DFT results

CuP2O6 in I-42d
functional: r²SCAN
remark: the magnetic order is undecided
highest magnetic moment on any atom: 0.74 μB
magnetisation μ0M: 0.10 T
FM stabilisation energy against the most favourable competing order: 0.0 meV per magnetic atom